Computed values

compound	case	functional	remark	result
CH3OH* → CH3* + OH* on PF3-precovered Ru(0001) (2.9 PF3/nm²)	lateral cell area: 1.02 nm²	r²SCAN+rVV10//rev-vdW-DF2	the same calculation in rev-vdW-DF2 missed its lab check on clean surfaces' barriers; the program warned about an electronic state	forward activation barrier from the adsorbed reactant 1.69 eV; activation barrier for the back reaction starting from separately adsorbed products 2.66 eV; apparent activation energy relative to the gas-phase reactant 0.61 eV; change in transition-state energy from the clean surface, with both energies relative to the gas -0.29 eV
SiH3Cl* dissociation into SiH2Cl* and H* on Si-terminated NbSi2(10-12) with 6.5 preadsorbed Br atoms per nm²	lateral cell area: 1.53 nm²	rev-vdW-DF2	this method missed its lab check on clean surfaces' barriers; the surface itself rearranges; the layer rearranges into a higher form than its reference, and a lower one may exist; getting through the layer probably has a higher barrier	forward activation barrier from the adsorbed reactant 0.71 eV; activation barrier for the back reaction starting from separately adsorbed products 0.69 eV; apparent activation energy relative to the gas-phase reactant 0.42 eV
the reaction Hf(NH)Cl2* → Hf(HCl)NCl* on Hf/N-terminated HfN(100)	-	optB88-vdW//rev-vdW-DF2	the same calculation in rev-vdW-DF2 missed its lab check	forward activation barrier from the adsorbed reactant 3.11 eV
N(CH3)2 loss from Al(CH2CHCH2)(N(CH3)2)* to give Al(CH2CHCH2)* + N(CH3)2* on NiAl(100) (Al-terminated)	-	RPBE//rev-vdW-DF2	-	forward activation barrier from the adsorbed reactant 0.81 eV
CH3OH* → CH3* + OH* on CH2CHCH2-precovered Rh(111) (3.0 CH2CHCH2/nm²)	lateral cell area: 1.01 nm²	r²SCAN+rVV10//rev-vdW-DF2	the same calculation in rev-vdW-DF2 missed its lab check on clean surfaces' barriers; a lower path, on which other bonds change too, may exist; the slab's lower magnetic state isn't used	forward activation barrier from the adsorbed reactant 1.98 eV; activation barrier for the back reaction starting from separately adsorbed products 2.34 eV; apparent activation energy relative to the gas-phase reactant 1.40 eV
hydrogen transfer from adsorbed Si2H6 to the Si-terminated HfSi(210) surface (b < c < a setting) to form adsorbed SiH3SiH2	-	optB88-vdW//rev-vdW-DF2	the same calculation in rev-vdW-DF2 missed its lab check; an adsorbate has partly split	forward activation barrier from the adsorbed reactant 0.51 eV
TiF4(ads) → TiF3(ads) + F(ads) on Al-terminated Al3Ti(110) at an F precoverage of 15.0 nm⁻²	lateral cell area: 1.4 nm²	rev-vdW-DF2	this method missed its lab check on clean surfaces' barriers; the surface itself rearranges; an adsorbed state may be short-lived; the layer has a lower arrangement that the search missed; the layer rearranges into a higher form than its reference, and a lower one may exist; may include a further rebuilding of the surface; a lower path, on which other bonds change too, may exist; only an estimate, as no saddle converged	forward activation barrier from the adsorbed reactant 2.56 eV
reaction Sc(cyclo[CCHCHCHCH])(Me-amd)(Cp)* → Sc(Me-amd)(Cp)* + cyclo[CCHCHCHCH]* on Sc/Si-terminated ScSi(010) (axes c < a < b)	Me-amd: N,N'-dimethylacetamidinate	optB88-vdW//rev-vdW-DF2	the same calculation in rev-vdW-DF2 missed its lab check; an adsorbate's ring lies on the surface, and has nearly left its metal; the saddle is mainly another motion than the bond's breaking	forward activation barrier from the adsorbed reactant 0.24 eV
the reaction Ta(NH3)Cp(CO)2* → Ta(NH2)Cp(CO)2* + H* on N-terminated ε-TaN(10-11)	-	rev-vdW-DF2	this method missed its lab check; a bond is so stretched that an adsorbate may be little more than its pieces; a pose with a barely broken bond is lower	forward activation barrier from the adsorbed reactant 0.69 eV
reaction Ir(MeCp)(chd)* → Ir(cyclo[C(CH2)CHCHCHCH])(chd)* + H* on Ir(211) precovered with 7.7 O per nm²	1.82 nm² cell, chd: 1,3-cyclohexadiene	rev-vdW-DF2	this method missed its lab check on clean surfaces' barriers; an adsorbate's ring lies on the surface, and has nearly left its metal; an adsorbed state may be short-lived	forward activation barrier from the adsorbed reactant 1.18 eV
the reaction Al(N(CH3)2)(dmap)* → Al(N(CH3)2)* + dmap* on Al-terminated Ni2Al3(10-11)	dmap: 1-dimethylamino-2-propoxide	r²SCAN+rVV10//rev-vdW-DF2	the same calculation in rev-vdW-DF2 missed its lab check	forward activation barrier from the adsorbed reactant 1.99 eV
reaction cyclo[CH(Si)CHCHCHCH]* → (Cp)* + Si* on Ni/Si-terminated NiSi(010) (axes b < a < c)	-	RPBE//rev-vdW-DF2	-	forward activation barrier from the adsorbed reactant 0.39 eV
RuHCl3* → RuCl3* + H* on Al/Ru-terminated RuAl(110)	-	r²SCAN+rVV10//rev-vdW-DF2	the same calculation in rev-vdW-DF2 missed its lab check; the slab's lower magnetic state isn't used	forward activation barrier from the adsorbed reactant 0.16 eV
the reaction iPr-dad* → CH3CH(CH3)NCHCHNC(CH3)CH3* + H* on Ni(111)	iPr-dad: 1,4-diisopropyl-1,4-diazabutadiene	rev-vdW-DF2	this method missed its lab check	forward activation barrier from the adsorbed reactant 0.73 eV; apparent activation energy relative to the gas-phase reactant -1.93 eV
the reaction AlCl3I* → AlCl3* + I* on Al/Cu-terminated η2-CuAl(001) (axes b < c < a)	-	optB88-vdW//rev-vdW-DF2	the same calculation in rev-vdW-DF2 missed its lab check	forward activation barrier from the adsorbed reactant 0.08 eV
loss of one H atom from adsorbed CH3CH2I to the Mo(110) surface, leaving CH3CHI* and H*, at a N(CH3)2 precoverage of 4.5 per nm²	lateral cell area: 1.12 nm²	optB88-vdW//rev-vdW-DF2	the same calculation in rev-vdW-DF2 missed its lab check on clean surfaces' barriers; the program warned about an electronic state; the layer rearranges into a higher form than its reference, and a lower one may exist; a reactant or product has no intact minimum; further bonds break past the saddle	forward activation barrier from the adsorbed reactant 2.03 eV